Calculated properties

Task: estimate the hybrid DFT (HSE06) result for a gold substitutional on magnesium (Au_Mg) (next to 2 Ga, 8 Mg and 2 Zn) in Mg6ZnGa in Fmmm, No. 69 (substitution level 1/24).
Answer: substitution energy E_sub -0.89 eV

Task: estimate the r²SCAN+D3(BJ)-ATM+SOC result for an arsenic substitutional on phosphorus (As_P) in KNa2Au3P2 in R-3m, No. 166 (substitution level 1/16).
Answer: substitution energy E_sub 0.01 eV

Task: estimate the DFT (PBEsol) result for a tin substitutional on antimony (Sn_Sb) in Y2Pt9Sb in P4/mmm, No. 123 (substitution level 1/4).
Answer: substitution energy E_sub -0.86 eV

Q: What does hybrid DFT (HSE06) give for a phosphorus substitutional on tellurium (P_Te) in Hf3Te in P1, No. 1 (substitution level 1/8)?
A: The substitution energy E_sub is -1.52 eV.

Task: estimate the SOGGA11 result for a bismuth substitutional on selenium (Bi_Se) in CsGaSe2 in C2/c, No. 15 (substitution level 1/16) (remark: doubtful: it includes the strain energy of another functional's geometry).
Answer: substitution energy E_sub 2.77 eV

Task: estimate the hybrid DFT (HSE06) result for a niobium substitutional on tantalum (Nb_Ta) in TaSi3C4 in Amm2, No. 38 (substitution level 1/4) (remark: doubtful: it includes the strain energy of another functional's geometry).
Answer: substitution energy E_sub 0.15 eV

Task: estimate the r²SCAN+rVV10 result for Sb substituting for Se in Al4C2SSe in I-4 (1 in 8).
Answer: substitution energy E_sub 3.87 eV

Task: estimate the hybrid DFT (HSE06) result for an arsenic substitutional on phosphorus (As_P) (3-fold site) in Sr3Ag2Zn2P4 in P-3m1, No. 164 (substitution level 1/12).
Answer: substitution energy E_sub -0.01 eV

Task: estimate the PET-OMat-S (machine-learned potential) result for a gold substitutional on platinum (Au_Pt) in SrPt2GaAl in I-4m2, No. 119 (substitution level 1/10).
Answer: substitution energy E_sub 0.73 eV

Q: What does DFT (r2SCAN) give for a tellurium substitutional on arsenic (Te_As) in In6P3As2Sb in P1, No. 1 (substitution level 1/6) (remark: doubtful)?
A: The substitution energy E_sub is 0.61 eV.

Task: estimate the rev-vdW-DF2 result for an aluminum substitutional on germanium (Al_Ge) in BaRh3Ge2 in P6/mmm, No. 191 (substitution level 1/12) (remark: doubtful: it includes the strain energy of another functional's geometry).
Answer: substitution energy E_sub -0.30 eV

Task: estimate the MS1 result for a zirconium substitutional on niobium (Zr_Nb) in NbS in P3m1, No. 156 (substitution level 1/18) (remark: doubtful: it includes the strain energy of another functional's geometry).
Answer: substitution energy E_sub -1.46 eV

Task: estimate the PET-OMat-S (machine-learned potential) result for a substitutional magnesium impurity (Mg_V) in bcc V (substitution level 1/32).
Answer: substitution energy E_sub 1.60 eV

Q: What does DFT (r2SCAN) give for Ag substituting for Pt (4-fold site) in Sr2IrPt3Al4 in C222 (1 in 9)?
A: The substitution energy E_sub is 2.17 eV.

Q: What does hybrid DFT (HSE06) give for an oxygen substitutional on nitrogen (O_N) (site 2 of 3) in alpha-P3N5 in C2/c, No. 15 (substitution level 1/20)?
A: The substitution energy E_sub is 0.02 eV.

Task: estimate the r²SCAN+rVV10 result for a chlorine substitutional on sulfur (Cl_S) (next to 3 Hf) in HfSn2S2Se4 in P3m1, No. 156 (substitution level 1/8) (remark: doubtful: it includes the strain energy of another functional's geometry).
Answer: substitution energy E_sub 0.10 eV

Q: What does DFT (PBEsol) give for a selenium substitutional on antimony (Se_Sb) in MgCuSb in Cmc2_1, No. 36 (substitution level 1/8)?
A: The substitution energy E_sub is -0.08 eV.

Q: What does hybrid DFT (HSE06) give for a tin substitutional on arsenic (Sn_As) (next to 4 Ga) in ordered In0.5Ga0.5As0.5Sb0.5 in P-4m2, No. 115 (substitution level 1/8) (remark: doubtful: it includes the strain energy of another functional's geometry)?
A: The substitution energy E_sub is 1.22 eV.

Task: estimate the DFT (r2SCAN) result for a rhenium substitutional on aluminum (Re_Al) in L12 TiAl3 in Pm-3m, No. 221 (substitution level 1/24).
Answer: substitution energy E_sub -0.50 eV

Task: estimate the hybrid DFT (HSE06) result for a germanium substitutional on gallium (Ge_Ga) (next to 1 As and 3 Sb) in In5Ga2AsSb6 in Cm, No. 8 (substitution level 1/6) (remark: doubtful: it includes the strain energy of another functional's geometry).
Answer: substitution energy E_sub 1.12 eV

Q: What does N12 give for a tin substitutional on indium (Sn_In) (site 3 of 3) in ordered Sc0.375In0.375Ga0.25N in Pm, No. 6 (substitution level 1/6) (remark: doubtful: it includes the strain energy of another functional's geometry)?
A: The substitution energy E_sub is 0.63 eV.

Q: What does DFT (PBEsol) give for a silicon substitutional on arsenic (Si_As) in Zr6FeAs2 in P31m, No. 157 (substitution level 1/6)?
A: The substitution energy E_sub is 0.79 eV.

Q: What does r²SCAN+D3(BJ) give for a nitrogen substitutional on carbon (N_C) (next to 5 Nb and 1 Ti) in TiNb2WC2 in Pm, No. 6 (substitution level 1/8) (remark: doubtful: it includes the strain energy of another functional's geometry)?
A: The substitution energy E_sub is -1.67 eV.

Q: What does PET-OMat-S (machine-learned potential) give for an antimony substitutional on selenium (Sb_Se) (site 6 of 6) in TiMo2Se6 in P3m1, No. 156 (substitution level 1/24) (remark: doubtful: it includes the strain energy of another functional's geometry)?
A: The substitution energy E_sub is 1.58 eV.